SrFeTeO<sub>6</sub>(001) surface (C2), terminated by half a plane of Sr over O, from the bulk band edges
functional: r2SCAN
CBM depth below vacuum: 2.8 eV

CdZn<sub>3</sub>O<sub>4</sub> (Pmn2<sub>1</sub>), Ni<sub>Zn</sub> defect, 2a site, fractional coordinates 0, 0.82, 0.5, growth limit where the defect forms most readily
functional: r2SCAN with HSE06 band edges
remark: further charges may be stable
formation energy with the Fermi level at midgap: 0.24 eV